DFT results

| crystal | symmetry | system | theory | result | lab value |
|---|---|---|---|---|---|
| tetragonal AlTiN<sub>2</sub> | P-4m2, tetragonal | - | DFT (PBEsol) | single-crystal elastic constant C13 155.7 GPa; single-crystal elastic constant C33 288.6 GPa; single-crystal elastic constant C44 97.64 GPa; ν<sub>H</sub> 0.317; longitudinal wave speed c<sub>L</sub> in a polycrystal 9.064 km/s; polycrystalline transverse sound velocity 4.689 km/s | - |
| rhombohedral Mg<sub>2</sub>PI | R-3m, rhombohedral | - | DFT (LDA) | single-crystal elastic constant C13 22.69 GPa; single-crystal elastic constant C33 85.62 GPa; single-crystal elastic constant C44 17.79 GPa; ν<sub>H</sub> 0.264; longitudinal wave speed c<sub>L</sub> in a polycrystal 4.842 km/s; polycrystalline transverse sound velocity 2.741 km/s | - |
| w-aluminum nitride | - | +1% isotropic strain within the (0001) plane | DFT (PBEsol) | single-crystal elastic constant C13 103.8 GPa; single-crystal elastic constant C33 328.1 GPa; single-crystal elastic constant C44 114.4 GPa; energy relative to the unstrained structure 2.836 meV/atom; average in-plane stress (σ<sub>xx</sub> + σ<sub>yy</sub>)/2 (tensile > 0) 4.344 GPa; ν<sub>H</sub> 0.243 | unstrained AlN (P63mc): C13 100 GPa, Poisson's ratio 0.24 (ceramic, substrate material); unstrained AlN (hexagonal, P63mc): C44 118 GPa (single crystal, 298 K); unstrained AlN (wurtzite, P63mc): C33 390 GPa (300 K) |
| trigonal CuGa<sub>2</sub> | P-3m1, trigonal | - | DFT (PBEsol) | single-crystal elastic constant C13 68.78 GPa; single-crystal elastic constant C33 208.2 GPa; single-crystal elastic constant C44 50.11 GPa; ν<sub>H</sub> 0.339; longitudinal wave speed c<sub>L</sub> in a polycrystal 4.246 km/s; polycrystalline transverse sound velocity 2.096 km/s | - |
| tetragonal Nb<sub>2</sub>Ta | I4/mmm, tetragonal | cell parameters taken from TaMo<sub>2</sub> | DFT (PBEsol) | single-crystal elastic constant C13 207.7 GPa; single-crystal elastic constant C33 377.9 GPa; single-crystal elastic constant C44 46.43 GPa; unscreened plasma energy averaged over polarisation directions 9.186 eV; Drude plasma frequency for light polarized in the basal plane 9.472 eV; bare c-axis plasma frequency ω<sub>p</sub>,c 8.585 eV | - |
| trigonal GaScN<sub>2</sub> | P3m1, trigonal | +2% isotropic strain within the (0001) plane | DFT (PBEsol) | single-crystal elastic constant C13 114.9 GPa; single-crystal elastic constant C33 139.4 GPa; single-crystal elastic constant C44 66.73 GPa; energy relative to the unstrained structure 6.488 meV/atom; average in-plane stress (σ<sub>xx</sub> + σ<sub>yy</sub>)/2 (tensile > 0) 4.032 GPa; ν<sub>H</sub> 0.326 | - |
| hexagonal TiHfN<sub>2</sub> | P-6m2, hexagonal | - | DFT (PBEsol) | single-crystal elastic constant C13 126.0 GPa; single-crystal elastic constant C33 610.8 GPa; single-crystal elastic constant C44 109.8 GPa; unscreened plasma energy averaged over polarisation directions 4.345 eV; Drude plasma frequency for light polarized in the basal plane 3.398 eV; bare c-axis plasma frequency ω<sub>p</sub>,c 5.791 eV | - |
| trigonal HfTaC<sub>2</sub> | P-3m1, trigonal | - | DFT (LDA) | single-crystal elastic constant C13 130.1 GPa; single-crystal elastic constant C33 710.7 GPa; single-crystal elastic constant C44 129.5 GPa; ν<sub>H</sub> 0.245; longitudinal wave speed c<sub>L</sub> in a polycrystal 6.202 km/s; polycrystalline transverse sound velocity 3.606 km/s | - |
| CsSnP | P4/nmm | - | DFT (PBEsol) | single-crystal elastic constant C13 4.17 GPa; single-crystal elastic constant C33 36.07 GPa; single-crystal elastic constant C44 3.95 GPa; ν<sub>H</sub> 0.247; longitudinal wave speed c<sub>L</sub> in a polycrystal 2.333 km/s; polycrystalline transverse sound velocity 1.352 km/s | - |
| HfWSi | P3m1 | - | DFT (PBEsol) | single-crystal elastic constant C13 147.6 GPa; single-crystal elastic constant C33 257.6 GPa; single-crystal elastic constant C44 87.89 GPa; unscreened plasma energy averaged over polarisation directions 3.524 eV; Drude plasma frequency for light polarized in the basal plane 3.780 eV; bare c-axis plasma frequency ω<sub>p</sub>,c 2.947 eV | - |
| tetragonal HgMgS<sub>2</sub> | P-4m2, tetragonal | -1% isotropic strain within the (001) plane | DFT (PBEsol) | single-crystal elastic constant C13 53.19 GPa; single-crystal elastic constant C33 69.86 GPa; single-crystal elastic constant C44 23.74 GPa; energy relative to the unstrained structure 0.705 meV/atom; average in-plane stress (σ<sub>xx</sub> + σ<sub>yy</sub>)/2 (tensile > 0) -0.475 GPa; ν<sub>H</sub> 0.377 | - |
| hexagonal Pt<sub>2</sub>AgTi | P-6m2, hexagonal | - | DFT (r2SCAN) | single-crystal elastic constant C13 122.7 GPa; single-crystal elastic constant C33 253.7 GPa; single-crystal elastic constant C44 32.65 GPa; ν<sub>H</sub> 0.374; longitudinal wave speed c<sub>L</sub> in a polycrystal 3.977 km/s; polycrystalline transverse sound velocity 1.784 km/s | - |